Simulation summary

N2H4 adsorbed on the Mo(110) surface precovered with 3.6 × 10^14 Br atoms/cm², 1.12 nm² surface supercell; rev-vdW-DF2; shortest adsorbate-to-substrate N–Mo bond distance: 2.28 Å; d(N–H) in the adsorbate: 1.03 Å; d(N–N) in the adsorbate: 1.47 Å